Calculated properties

compound, space group, case, functional, remark, energy barrier [eV]
cubic metallic silver, Fm-3m, "exchange of a solute Ta atom with a neighboring Ag vacancy, jump vector (0, 0.5, 0.5) in fractional coordinates, jump length 2.9 Å", RPBE, not checked against measurements; not relaxed in its magnetic state, 0.84
cubic columbium, Im-3m, "exchange of a solute Ta atom with a neighboring Nb vacancy, jump vector (0.5, 0.5, 0.5) in fractional coordinates, jump length 2.86 Å", PBEsol, not checked against measurements, 0.76
cubic gold, Fm-3m, "exchange of a solute Si atom with a neighboring Au vacancy, jump vector (0, 0.5, 0.5) in fractional coordinates, jump length 2.92 Å", RPBE, not checked against measurements; another atom leaves its site on the way, 0.11
Rh, Fm-3m, "jump of one solute Ag atom into a neighboring Rh vacancy, 2.69 Å jump with fractional vector 0, 0.5, 0.5", r2SCAN, not checked against measurements, 0.94
Zr2Si, I4/mcm, "jump of one host Zr atom into a neighboring Zr vacancy, 3.17 Å jump with fractional vector 0.18, 0.18, -0.5", r2SCAN, not checked against measurements; not relaxed in its magnetic state, 1.77
hexagonal elemental ruthenium, P6_3/mmc, "exchange of a solute Ga atom with a neighboring Ru vacancy, jump vector (0.33, 0.67, 0.5) in fractional coordinates, jump length 2.64 Å", r2SCAN, not checked against measurements, 0.73
Al, Fm-3m, "jump of one solute Hf atom into a neighboring Al vacancy, 2.83 Å jump with fractional vector 0, 0.5, 0.5", RPBE, not checked against measurements, 1.04
cubic iridium, Fm-3m, "exchange of a solute Nb atom with a neighboring Ir vacancy, jump vector (0, 0.5, 0.5) in fractional coordinates, jump length 2.72 Å", RPBE, not checked against measurements, 2.06